Computed values

At the r2SCAN level, ordered HfSi0.5Ge0.5O4 (space group Imm2, #44) shows a volume of 11 Å³ per atom.
According to HSE06@PBE, Cd3Se2Te (space group P63mc, #186) has a calculated band gap of 0.8 eV.
At the PBE+U level, F7FeLi2V (space group Imm2, #44) shows a net moment of 0.2 μB per atom.
According to PBEsol, a sheet of SnCl2 (on the lattice of PbCl2) has an ionization potential of 6.6 eV.
At the HSE06@PBE level, Si2N2O (space group Cmc21) (+2% uniaxial strain along [001], other dimensions held) shows a calculated band gap of 6.3 eV.
According to PBE+U, Fe3Mn4O12Ti (space group Im-3, #204) has a volume of 10 Å³ per atom.
At the SevenNet-0+D3(BJ) (machine-learned potential) level, CdSe2SnTe2Zn2 (space group Cmm2, #35) (remark: doubtful: it relaxed to a cell whose proportions differ from the given one's by over 8%) shows a bulk modulus of 31 GPa.
According to HSE06@PBE, BiSbSe3 (space group Cm, #8) has a calculated band gap of 0.5 eV.